Calculated properties

thortveitite (Sc2Si2O7) [#12], (100) in-plane biaxial strain of -3% / r²SCAN+D3(BJ)-ATM / static ε_r 10